crystal	system	theory	remark	O 1s BE shift (initial state only) vs. mean O BE of the defect-free film [eV]	defect-induced initial-state shift in the O 1s binding energy of the same atom [eV]
a-InGaZnO (In:Ga:Zn = 1:3:6)	O atom (of a hydroxyl; neighbours Zn at 1.94 Å (which has 4 O), Zn at 1.99 Å (5 O), Zn at 2.07 Å (5 O); H at 0.991 Å; 0.99 Å from the defect) at interstitial H (charge +1; as a hydroxyl; nearest metals Zn at 2.3 Å, Zn at 2.4 Å, Zn at 2.5 Å, Ga at 2.8 Å and Zn at 2.8 Å)	r²SCAN	not checked against measurements; a learned potential made the glass; without the cell's charged background, about 0.2 eV higher per unit of positive charge; with the core hole its sign may differ	0.97	1.81
amorphous In-Ga oxide (In:Ga = 3:1)	O atom (bonded to 4 In; 3.39 Å from the defect) at an O vacancy (charge 0; the missing O was bonded to 4 In; nearest metals In at 1.5 Å, In at 2.2 Å, In at 2.2 Å, In at 2.5 Å and In at 3.7 Å)	r²SCAN	not checked against measurements; a learned potential made the glass; with the core hole its sign may differ	0.03	0.11
a-InGaZnO (In:Ga:Zn = 5:1:3)	O atom (bonded to 3 In and 1 Zn; 3.61 Å from the defect) at an O vacancy (charge +2; the missing O was bonded to 1 In and 3 Zn; nearest metals Zn at 2.2 Å, In at 2.2 Å, Zn at 2.3 Å, Zn at 2.3 Å and In at 2.8 Å)	r²SCAN	not checked against measurements; a learned potential made the glass; without the cell's charged background, about 0.2 eV higher per unit of positive charge; with the core hole its sign may differ	0.26	0.18
a-InGaZnO (In:Ga:Zn = 1:4:1)	O atom (bonded to 1 In, 1 Ga and 1 Zn; 3.39 Å from the defect) at an O vacancy (charge +2; the missing O was bonded to 3 Ga; nearest metals Ga at 1.7 Å, Ga at 2.3 Å, Ga at 2.3 Å, Ga at 3.4 Å and Ga at 3.6 Å)	r²SCAN	not checked against measurements; a learned potential made the glass; without the cell's charged background, about 0.2 eV higher per unit of positive charge; with the core hole its sign may differ	-0.24	0.03